V6MnRu intermetallic (space group Amm2, No. 38); r²SCAN; quadrupole coupling size (Ru) 24.8 MHz; highest NQR line (Ru) 7.38 MHz